Calculated properties

At the BEEF-vdW level, neutral Te_Y (next to 3 In, 2 Te and 10 Y) in Y₁₀In₃Te₃ in P-62m, No. 189 (32-atom supercell, elemental reference states) (remark: doubtful: it includes the strain energy of another functional's geometry) shows a formation energy of 0.78 eV.
According to r²SCAN+rVV10, neutral V_Ti (site 2 of 2) in NbTi₂Mo₂S₁₀ in Cm, No. 8 (30-atom supercell, elemental reference states) (remark: doubtful: it includes the strain energy of another functional's geometry) has a formation energy of 6.02 eV.
According to SevenNet-l3i5 (machine-learned potential), neutral V_O in MgYSc₂O in P4/mmm, No. 123 (30-atom supercell, elemental reference states) has a formation energy of 6.09 eV.
According to MACE-MPA-0 (machine-learned potential), neutral V_Te (next to 4 Zn) in MgZn₃S₃Te in P3m1, No. 156 (48-atom supercell, elemental reference states) has a formation energy of 2.21 eV.